Simulation summary

## Hf$_{2}$IrZr [P4/mmm]
r²SCAN results
free-carrier plasma energy without interband screening: 4.38 eV
minimum principal-axis bare plasma energy ħω_p,min: 4.12 eV
lowest plasmon frequency: 17.09 eV
plasmonic figure of merit −ε′/ε″ at 633 nm: 0.19
percentage of solar radiation absorbed by an opaque slab: 39 %
VLT (10 nm film): 22 %

## Ca$_{3}$Sr$_{7}$ [C2/m]
r²SCAN results
elastic stiffness constant C$_{44}$: 15.1 GPa
elastic stiffness constant C$_{55}$: 13.8 GPa
elastic stiffness constant C$_{66}$: 15.1 GPa
elastic stiffness constant C$_{15}$: -4.1 GPa
elastic stiffness constant C$_{25}$: 0.1 GPa
elastic stiffness constant C$_{35}$: 3.9 GPa